Computed values

According to G₀W₀@r2SCAN (with r2SCAN's spin-orbit coupling added), Ba3AgCdS3F3 [P-4m2, no. 115] has a computed minimum direct band gap (G0W0+SOC) of 3.02 eV and a computed direct QP gap minus fundamental QP gap (G_0W_0, SOC included) of 0.00 eV.